First-principles data

Task: estimate the HSE06 hybrid DFT result for a defect pair of substitutional indium and a hydrogen interstitial defect (In(Ge)–H(i)) in diamond-cubic Ge (Fd-3m, no. 227) (experimental lattice parameters, charge state 0, Cs symmetry) (remark: the cell may be too small).
Answer: defect bond length d_H-Ge from a single-k-point calculation in the 64-site supercell 1.567 Å

Task: estimate the RPBE at r2SCAN's lattice result for a defect pair of a silicon vacancy and a hydrogen interstitial defect (V(Si)–H(i)) in zinc blende Si0.5Ge0.5 (alloy with long-range order, defect charge 0, defect symmetry Cs).
Answer: defect bond length d_H-Ge from a single-k-point calculation in the 64-site supercell 1.555 Å